Simulation summary

formula & symmetry & system & functional & remark & average electron effective mass [m₀] & experiment \\
\hline
PbZrCa₂O₆ & No. 123 & - & DFT (PBEsol) & - & 0.31 & - \\
ordered ZnS₀.₈Se₀.₂ & No. 119 & biaxial ε_∥ = +2.4%, (001) plane & mBJ & - & 0.25 & - \\
ordered W₀.₇₅Mo₀.₂₅Se₂ & No. 25 & biaxial ε_∥ = +1.5%, (010) plane & optB88-vdW & doubtful & 0.68 & - \\
anhydrite (CaSO₄) & - & uniaxially strained by -1.6% along [100] & r2SCAN meta-GGA & - & 0.52 & - \\
Hf₃SnO₈ & No. 156 & biaxial ε_∥ = -1%, (101̄0) plane & DFT (PBEsol) & - & 1.17 & - \\
AlGaPSb & No. 24 & shear strain of +5.4% between the [100] and [001] directions & DFT (PBE) & - & 0.08 & - \\
Y₂PF₃ & No. 65 & at p = 2 GPa & GLLB-SC & - & 1.03 & - \\
Mn₂MgO₄ & No. 70 & - & WC & - & 0.98 & - \\
Cu6TaNbSe8 & P-42m & - & PBE+rVV10L & doubtful & 1.07 & - \\
AlScO₃ & No. 155 & - & DFT-LDA & - & 1.78 & - \\
Al₂B₂N₃P & No. 25 & at p = 1 GPa & SCAN & - & 0.45 & - \\
WMoSe3Te & P3m1 & - & rev-vdW-DF2 & doubtful & 0.76 & - \\
SiGe & Pmm2 & - & rev-vdW-DF2 & doubtful & 0.32 & - \\
Cu2O & Pn-3m & +2.4% biaxial strain in the (001) plane, other dimensions held & r2SCAN meta-GGA & - & 0.90 & unstrained Cu2O (cuprite, Pn-3m): electron mass = 0.99 m_e (polaron mass, uncorrected) \\
SnCaHf2O6 & Amm2 & - & DFT (PBE) & - & 0.86 & - \\
cubic AlSb & - & (111) plane strained biaxially by +3%, remaining dimensions unchanged & DFT (PBE) & doubtful & 0.05 & unstrained AlSb (F-43m): electron mass = 0.3 m_e (mean value) \\
NbLuO₄ & No. 115 & - & LAK & doubtful & 0.75 & - \\
PtPdRb₄C₄ & No. 12 & - & DFT (PBEsol) & doubtful & 0.35 & - \\
InSc₂YN₄ & No. 166 & uniaxially strained by -2.4% along [0001] & r2SCAN meta-GGA & - & 0.42 & - \\
PbZrO3 & Pnma & +1% uniaxial strain along [010] & DFT (PBE) & - & 0.43 & - \\
ordered W₀.₇₅Mo₀.₂₅O₃ & No. 38 & - & PBE+U & doubtful & 0.25 & - \\
AlB₃N₄ & No. 25 & at p = 1.5 GPa & vdW-DF-C09 & - & 0.72 & - \\
HgZn3Te4 & Amm2 & - & DFT (PBEsol) & - & 0.05 & - \\
ordered Ga₀.₆₂₅Al₀.₃₇₅N & No. 8 & uniaxially strained by -2% along [001] & DFT (PBEsol) & - & 0.23 & - \\
HfZrSi2O8 & I-4m2 & +1.6% biaxial strain in the (001) plane, other dimensions held & DFT (PBE) & doubtful & 2.42 & - \\
HfP₂S₆ & No. 43 & - & r2SCAN meta-GGA & doubtful & 1.84 & - \\
TlAg3Se2 & C2/m & - & DFT (PBE) & - & 0.22 & - \\
LiAsO₃ & No. 167 & biaxial ε_∥ = +0.5%, (0001) plane & GLLB-SC & - & 0.55 & - \\
tetragonal TiBaO₃ & No. 99 & uniaxially strained by -1% along [100] & optB86b-vdW & - & 0.63 & unstrained TiBaO3 (P4mm): electron mass = 6.5 m_e \\
GeSi₅C₆ & No. 157 & biaxial ε_∥ = +1%, (101̄0) plane & DFT-LDA & - & 0.34 & - \\
ordered In₀.₅Ga₀.₅Se & No. 156 & under uniaxial strain of +3% in the [112̄0] direction, other dimensions fixed & r²SCAN+rVV10 & - & 0.10 & - \\
Si₃Ge₂Sn & No. 156 & - & DFT-LDA & doubtful: the gap is so narrow that the bands may be inverted & 0.28 & - \\